First-principles data

Hf4Ni4Ga2SbAs (space group I-42m)
functional: r2SCAN
bulk modulus B: 147 GPa